Task: estimate the PBEsol ΔSCF on r2SCAN+rVV10 geometries result for a C atom (in C9H24HfN3; bonded to 3 H and N; one of 3 alike) of the adsorbed product of the step O-H* + Hf(NEtMe)4 → O-Hf(NEtMe)3* + HNEtMe on Ge(100)-(2×1) with one OH and one H coadsorbed on each dimer in a non-alternating arrangement along the row (coverage 0.78 per nm²) (remark: not checked against measurements; the product may have lower forms).
Answer: core-level C 1s binding-energy shift (relative to C bonded to 3 H and N in gaseous Hf(NEtMe)4) -0.30 eV

Task: estimate the HSE06 ΔSCF on r2SCAN+rVV10 geometries result for a C atom (in C5H7O2; bonded to O and 2 C; one of 2 alike) of reacted acetylacetone (enol) (split into C5H7O2 (on Zn) and H (on O)) on hydroxyl-terminated wurtzite ZnO(0001) with bridging OH at a surface density of 5.6 nm⁻² (coverage 0.92 per nm²) (remark: not checked against measurements; the slab has an unscreened polarization field; other products may be lower; less sure, as electrons probably drifted into a level that the hole pulls down).
Answer: core-level C 1s binding-energy shift (relative to C bonded to O and 2 C in gaseous Hacac, 1.25, 1.43 and 1.50 Å from its heavy neighbours) -2.37 eV

Task: estimate the HSE06 ΔSCF on r2SCAN+rVV10 geometries result for a C atom (in a molecule with no bond to the surface; bonded to 3 H and C; one of 3 alike) of intact adsorbed (3-aminopropyl)triethoxysilane on α-cristobalite SiO2(101) with 4.9 single silanols per nm² (coverage 0.61 per nm²) (remark: not checked against measurements).
Answer: core-level C 1s binding-energy shift (relative to C bonded to 3 H and C in gaseous APTES) -0.07 eV

Q: What does r2SCAN ΔSCF on r2SCAN+rVV10 geometries give for a C atom (bonded to 3 H and C) of intact adsorbed MeCHO on amorphous Si3N4 surface with 4.3 NH2 and 4.3 NH groups per nm² (coverage 0.86 per nm²) (remark: not checked against measurements; one small patch, and a learned potential made the glass; the surface is metastable, as it has a lower form; at best metastable, as a reacted form is lower)?
A: The core-level C 1s binding-energy shift (relative to C bonded to 3 H and C in gaseous MeCHO) is -2.26 eV, the initial-state part of the C 1s shift (relative to C bonded to 3 H and C in gaseous MeCHO) is -0.78 eV and the final-state (screening) part of the C 1s shift (relative to C bonded to 3 H and C in gaseous MeCHO) is -1.48 eV.

Task: estimate the r2SCAN ΔSCF on r2SCAN+rVV10 geometries result for a C atom (bonded to 2 O and C) of intact adsorbed EtCOOH on Ru(0001)-p(2×2)-O (θ = 1/4, hcp sites) (coverage 0.99 per nm²) (remark: not checked against measurements).
Answer: core-level C 1s binding-energy shift (relative to C bonded to 2 O and C in gaseous EtCOOH, after adding the adsorbate-free surface's work function) -2.16 eV, initial-state part of the C 1s shift (relative to C bonded to 2 O and C in gaseous EtCOOH, after adding the adsorbate-free surface's work function) 1.60 eV and final-state (screening) part of the C 1s shift (relative to C bonded to 2 O and C in gaseous EtCOOH, after adding the adsorbate-free surface's work function) -3.76 eV

Task: estimate the RPBE ΔSCF on r2SCAN+rVV10 geometries result for a C atom (bonded to 3 H and C; one of 2 alike) of intact adsorbed SiH3(NEt2) on uncovered (111) face of CoSi2 with a terminal silicon–cobalt–silicon trilayer (coverage 0.91 per nm²) (remark: not checked against measurements; at best metastable, as a reacted form is lower).
Answer: core-level C 1s binding-energy shift (relative to C bonded to 3 H and C in gaseous SiH3(NEt2), after adding the adsorbate-free surface's work function) -0.51 eV

Task: estimate the HSE06 ΔSCF on r2SCAN+rVV10 geometries result for a C atom (bonded to 3 H and C) of intact adsorbed Si(nPr)(OMe)3 on hydroxylated monoclinic HfO2(-111) surface (2.3 terminal OH/nm², 2.3 bridging OH/nm²) (coverage 0.76 per nm²) (remark: not checked against measurements).
Answer: core-level C 1s binding-energy shift (relative to C bonded to 3 H and C in gaseous Si(nPr)(OMe)3) -0.61 eV

Task: estimate the RPBE ΔSCF on r2SCAN+rVV10 geometries result for a C atom (bonded to 3 H and N; one of 8 alike) of intact adsorbed Ti(NMe2)4 on uncovered (111) face of iridium (coverage 0.98 per nm²) (remark: not checked against measurements).
Answer: core-level C 1s binding-energy shift (relative to C bonded to 3 H and N in gaseous Ti(NMe2)4, after adding the adsorbate-free surface's work function) -0.25 eV

Q: What does PBEsol ΔSCF on r2SCAN+rVV10 geometries give for a C atom (in C6H7; bonded to 3 H and C) of reacted Pt(MeCp)Me3 (split into C8H13Pt (on Si) and CH3 (on Si)) on Si(100)-p(2×2) (clean, buckled dimers) (coverage 0.85 per nm²) (remark: not checked against measurements; other products may be lower)?
A: The core-level C 1s binding-energy shift (relative to C bonded to 3 H and C in gaseous Pt(MeCp)Me3) is -0.82 eV.

Q: What does RPBE ΔSCF on r2SCAN+rVV10 geometries give for a C atom (bonded to O and S, and to 2 Ni of the surface) of intact adsorbed COS on bare NiAl(110) (coverage 1.08 per nm²) (remark: not checked against measurements; at best metastable, as a reacted form is lower)?
A: The core-level C 1s binding-energy shift (relative to C bonded to O and S in gaseous COS, after adding the adsorbate-free surface's work function) is -4.97 eV.

Q: What does r2SCAN ΔSCF on r2SCAN+rVV10 geometries give for a C atom (bonded to H, O and 2 C) of intact adsorbed AlMe2(OiPr) on a-Al2O3 (7.2 OH/nm²) (coverage 0.90 per nm²) (remark: not checked against measurements; one small patch, and a learned potential made the glass; the surface is metastable, as it has a lower form; a bond of the surface opens)?
A: The core-level C 1s binding-energy shift (relative to C bonded to H, O and 2 C in gaseous AlMe2(OiPr)) is -0.26 eV, the initial-state part of the C 1s shift (relative to C bonded to H, O and 2 C in gaseous AlMe2(OiPr)) is 0.58 eV and the final-state (screening) part of the C 1s shift (relative to C bonded to H, O and 2 C in gaseous AlMe2(OiPr)) is -0.84 eV.

Q: What does RPBE ΔSCF on r2SCAN+rVV10 geometries give for a C atom (bonded to 3 H and C; one of 3 alike) of intact adsorbed NEt3 on uncovered (110) face of molybdenum (coverage 0.89 per nm²) (remark: not checked against measurements; the hole is probably overscreened in this small cell; a charge-transfer final state, so the main line may lie higher)?
A: The core-level C 1s binding-energy shift (relative to C bonded to 3 H and C in gaseous NEt3, after adding the adsorbate-free surface's work function) is -0.15 eV.

Q: What does HSE06 ΔSCF on r2SCAN+rVV10 geometries give for a C atom (bonded to H and 2 C) of intact adsorbed acetylacetone (enol) on bare GaAs(110) (coverage 0.74 per nm²) (remark: not checked against measurements; less sure, as electrons probably drifted into a level that the hole pulls down)?
A: The core-level C 1s binding-energy shift (relative to C bonded to H and 2 C in gaseous Hacac) is -0.04 eV.

Task: estimate the r2SCAN ΔSCF on r2SCAN+rVV10 geometries result for a C atom (in C5H5Ru; bonded to H, 2 C and Ru; one of 5 alike) of the adsorbed product of the step RuCp2 → Ru(C5H5)* + C5H5* on uncovered (111) face of rhodium (coverage 1.01 per nm²) (remark: not checked against measurements; the product may have lower forms).
Answer: core-level C 1s binding-energy shift (relative to C bonded to H, 2 C and Ru in gaseous RuCp2, after adding the adsorbate-free surface's work function) -0.43 eV, initial-state part of the C 1s shift (relative to C bonded to H, 2 C and Ru in gaseous RuCp2, after adding the adsorbate-free surface's work function) 1.77 eV and final-state (screening) part of the C 1s shift (relative to C bonded to H, 2 C and Ru in gaseous RuCp2, after adding the adsorbate-free surface's work function) -2.20 eV

Q: What does PBEsol ΔSCF on r2SCAN geometries give for a pair made of a native carbon interstitial and substitutional arsenic in diamond (C) (charge -1, atom: C with 3 C at 1.33 to 1.38 Å, part of the defect) (remark: such values missed their lab check)?
A: The core-level C 1s binding-energy shift (relative to the perfect crystal) is -6.05 eV.

Task: estimate the r2SCAN ΔSCF on r2SCAN+rVV10 geometries result for a C atom (in C4F5; bonded to F and 2 C) of reacted octafluorocyclobutane (split into F (on Ti), C4F5 (on Ti) and 2 × F (on Si and Ti)) on bare, unpassivated (001) surface of the C54 polymorph of TiSi2 (coverage 0.64 per nm²) (remark: not checked against measurements; the thin slab distorts; the surface is metastable, as it has a lower form; other products may be lower).
Answer: core-level C 1s binding-energy shift (relative to C bonded to 2 F and 2 C in gaseous C4F8, after adding the adsorbate-free surface's work function) -7.38 eV, initial-state part of the C 1s shift (relative to C bonded to 2 F and 2 C in gaseous C4F8, after adding the adsorbate-free surface's work function) -4.05 eV and final-state (screening) part of the C 1s shift (relative to C bonded to 2 F and 2 C in gaseous C4F8, after adding the adsorbate-free surface's work function) -3.33 eV

Task: estimate the PBEsol ΔSCF on r2SCAN+rVV10 geometries result for a C atom (in C4H12NSi; bonded to 3 H and Si; one of 2 alike) of reacted SiMe2(NMe2)2 (split into C4H12NSi (on Ge and Si) and C2H6N (on Si)) on uncovered (100) face of Si0.5Ge0.5, reconstructed into asymmetric dimers with primitive (2×2) periodicity (coverage 0.82 per nm²) (remark: not checked against measurements; one random arrangement of the alloy; other products may be lower).
Answer: core-level C 1s binding-energy shift (relative to C bonded to 3 H and Si in gaseous SiMe2(NMe2)2) 0.05 eV

Task: estimate the r2SCAN ΔSCF on r2SCAN+rVV10 geometries result for a C atom (bonded to 3 H and Al, and to Ru of the surface) of intact adsorbed AlMe2Cl on clean (110) surface of RuAl (coverage 1.00 per nm²) (remark: not checked against measurements; at best metastable, as a reacted form is lower).
Answer: core-level C 1s binding-energy shift (relative to C bonded to 3 H and Al in gaseous AlMe2Cl, after adding the adsorbate-free surface's work function) -1.43 eV, initial-state part of the C 1s shift (relative to C bonded to 3 H and Al in gaseous AlMe2Cl, after adding the adsorbate-free surface's work function) 1.32 eV and final-state (screening) part of the C 1s shift (relative to C bonded to 3 H and Al in gaseous AlMe2Cl, after adding the adsorbate-free surface's work function) -2.75 eV

Q: What does r2SCAN ΔSCF give for a native silicon interstitial in 4H-SiC (4H polytype, charge +2, atom: C with 5 Si at 1.86 to 2.05 Å, 1.9 Å from the defect) (remark: such values missed their lab check)?
A: The core-level C 1s binding-energy shift (relative to the same site in the perfect crystal) is 1.97 eV, the core-level C 1s binding-energy shift (relative to the mean over C's sites in the perfect crystal) is 1.94 eV, the initial-state part of the C 1s shift (relative to the same site in the perfect crystal) is 2.25 eV and the final-state (screening) part of the C 1s shift (relative to the same site in the perfect crystal) is -0.28 eV.

Task: estimate the PBEsol ΔSCF on r2SCAN+rVV10 geometries result for a C atom (in C5H9O2; bonded to 4 C) of reacted tBuCOOH (split into C5H9O2 (on Zr) and H (on O)) on hydroxylated monoclinic ZrO2(-111), with 4.5 bridging OH per nm² (coverage 0.75 per nm²) (remark: not checked against measurements; other products may be lower).
Answer: core-level C 1s binding-energy shift (relative to C bonded to 4 C in gaseous tBuCOOH) -1.11 eV

Q: What does RPBE ΔSCF on r2SCAN+rVV10 geometries give for a C atom (bonded to 3 H and N; one of 6 alike) of intact adsorbed HfCp(NMe2)3 on bare W(110) (coverage 0.88 per nm²) (remark: not checked against measurements)?
A: The core-level C 1s binding-energy shift (relative to C bonded to 3 H and N in gaseous HfCp(NMe2)3, after adding the adsorbate-free surface's work function) is -0.48 eV.

Q: What does r2SCAN ΔSCF on r2SCAN+rVV10 geometries give for a C atom (in a molecule with no bond to the surface; bonded to 3 H and Si; one of 3 alike) of intact adsorbed SiMe3(NMe2) on a-InGaZnO4 (6.9 OH/nm²) (coverage 0.86 per nm²) (remark: not checked against measurements; one small patch, and a learned potential made the glass; the surface is metastable, as it has a lower form)?
A: The core-level C 1s binding-energy shift (relative to C bonded to 3 H and Si in gaseous SiMe3(NMe2)) is -1.11 eV, the initial-state part of the C 1s shift (relative to C bonded to 3 H and Si in gaseous SiMe3(NMe2)) is 0.21 eV and the final-state (screening) part of the C 1s shift (relative to C bonded to 3 H and Si in gaseous SiMe3(NMe2)) is -1.32 eV.

Q: What does PBEsol ΔSCF on r2SCAN+rVV10 geometries give for a C atom (in C5MoO5; bonded to O and Mo; one of 5 alike) of reacted Mo(CO)6 (split into C5MoO5 (on Ni and Si) and CO (on Ni)) on pristine (010) facet of Pnma NiSi (smallest lattice constant b) (coverage 0.89 per nm²) (remark: not checked against measurements; the thin slab distorts; the surface is metastable, as it has a lower form; other products may be lower)?
A: The core-level C 1s binding-energy shift (relative to C bonded to O and Mo in gaseous hexacarbonylmolybdenum, after adding the adsorbate-free surface's work function) is -2.47 eV.